At the r2SCAN level, a Ga atom (neighbours O at 1.81, 1.81 and 1.89 Å; nearest metal Ga at 2.94 Å; 1.81 Å from the defect) with the most spin in its sphere at an O vacancy (charge +1; the missing O was bonded to 1 In and 2 Ga; nearest metals In at 1.8 Å, Ga at 1.8 Å, Ga at 2.8 Å, Ga at 3.2 Å and Zn at 3.6 Å) in low-density amorphous structure of InGaZnO4 at 4.75 grams per cubic centimetre (remark: a learned potential made the glass; this form is never the stable one in HSE06) shows a net s spin on the atom (in its PAW sphere) of 0.064 electrons, a net p spin on the atom (in its PAW sphere) of 0.087 electrons and a net d spin on the atom (in its PAW sphere) of 0.011 electrons.